Simulation summary

crystal; system; functional; result
CH3C(CH2)C(CH3)CH3 adsorbed on Al/Ru-terminated RuAl(110); -; rev-vdW-DF2; "smallest bond length between C of the adsorbate and Ru of the surface 2.14 Å; smallest bond length between H of the adsorbate and Ru of the surface 2.01 Å; d(C–H) in the adsorbate 1.15 Å; maximum C-C bond length within the adsorbate 1.52 Å"
CH2 adsorbed on CH2CHCH2-precovered Ru(0001) with 2.9 CH2CHCH2 per nm²; supercell area of 1.02 nm²; rev-vdW-DF2; "smallest bond length between C of the adsorbate and Ru of the surface 2.06 Å; smallest bond length between H of the adsorbate and Ru of the surface 1.84 Å; longest C-H bond length in the adsorbate 1.20 Å"